Calculated properties

When an In atom (bonded to 6 O; 2.81 Å from the defect) at an O vacancy holding two H (charge +2; as one H on metal and a hydroxyl; the missing O was bonded to 3 In and 1 Zn; nearest metals In at 2.1 Å, In at 2.1 Å, In at 2.6 Å, Zn at 2.7 Å and Ga at 3.2 Å) in a-InGaZnO4 (cooling rate 3 K/ps) is calculated with r2SCAN (remark: not checked against measurements; a learned potential made the glass; without the cell's charged background, about 0.2 eV higher per unit of positive charge; with the core hole its sign may differ), the In 1s binding energy shift in the initial-state approximation, relative to the In mean in the pristine film is -0.15 eV and the initial-state chemical shift of the In 1s XPS binding energy from the same atom's defect-free value is 0.18 eV.